Simulation summary

| crystal | space group | system | theory | remark | result |
|---|---|---|---|---|---|
| Sr3SiO | Pnma | Sc on Sr's site | a hydrogen-like model (on r2SCAN+rVV10's band mass) | a hydrogen-like estimate | depth of the defect donor level from the conduction band edge (HSE06 hybrid functional) 0.00 eV; distance of the deepest charge transition level from the closer band edge, calculated with HSE06 0.00 eV |
| rhombohedral Cd7Pb2(01-18) surface | R-3m | - | DFT-r2SCAN | - | surface formation energy 0.5 J/m2 |